Computed values

## Cd₄SnGeO₈ (C2/m, monoclinic), under biaxial strain of +0.5% in the (010) plane
r²SCAN+D3(BJ) results
energy difference ΔE with respect to the unstrained lattice: 0.419 meV/atom
average in-plane stress (tensile positive): 1.023 GPa

## beta-MoNi₄, under biaxial strain of -1.5% in the (001) plane
SevenNet-0 (machine-learned potential) results
energy difference ΔE with respect to the unstrained lattice: 2.545 meV/atom
average in-plane stress (tensile positive): -2.438 GPa

## Mg₂HfZr₇Zn₂ (I4mm, tetragonal), +1% uniaxial deformation along [001]
MACE-MPA-0 (machine-learned potential) results
energy difference ΔE with respect to the unstrained lattice: 0.185 meV/atom
uniaxial stress σ (positive in tension): 0.284 GPa

## Be₃ZnSeTe₃ (Pm, monoclinic), under biaxial strain of -1% in the (100) plane
PET-OMAD-S (machine-learned potential) results
energy difference ΔE with respect to the unstrained lattice: 1.964 meV/atom
average in-plane stress (tensile positive): -1.409 GPa